Simulation summary

Within r2SCAN on HSE06 geometries, Pd on Ti's site in tetragonal SrTiO3 [I4/mcm] (charge -2, spin 1, about Ci symmetry, nucleus: Pd with 6 O at 2.12 Å, part of the defect and with the most spin) (remark: transition-metal guests' couplings missed their lab check; some of the distortion may be the host's own; the orbital term is left out, and may be large) is found to have an anisotropic hyperfine parameter b for ¹⁰⁵Pd (A∥ = a + 2b) of -0.87 MHz.
Pd_Ti in rutile (TiO2) (charge -1, spin 1/2, about D2h symmetry, nucleus: Pd with 6 O at 2.02 to 2.11 Å, part of the defect and with the most spin) was studied in PBEsol on HSE06 geometries (remark: transition-metal guests' couplings missed their lab check; the orbital term is left out, and may be large), where its anisotropic hyperfine parameter b for ¹⁰⁵Pd (A∥ = a + 2b) equals -29.6 MHz.